Computed values

## Nb₃C₂ in No. 71
DFT (r2SCAN) results
shear modulus: 134 GPa
Young's modulus: 337 GPa

## Ni₃AuSi₆ in No. 166
DFT (r2SCAN) results
shear modulus: 66 GPa
Young's modulus: 175 GPa

## Ca₂AgSbO₆ in No. 14
DFT (r2SCAN) results
shear modulus: 48 GPa
Young's modulus: 126 GPa

## In8Tc(PF6)7F6 in P1
DFT (r2SCAN) results
shear modulus: 5 GPa
Young's modulus: 12 GPa

## PbSn3Te4 in Pm-3m
r2SCAN+rVV10 results
shear modulus: 29 GPa
Young's modulus: 72 GPa

## Cu₆MoO₈ in No. 200
DFT (r2SCAN) results
shear modulus: 42 GPa
Young's modulus: 117 GPa

## AgCdGaTe₃ in No. 8
r2SCAN+rVV10 results
shear modulus: 15 GPa
Young's modulus: 40 GPa

## wurtzite MgS in P63mc
DFT (r2SCAN) results
shear modulus: 21 GPa
Young's modulus: 56 GPa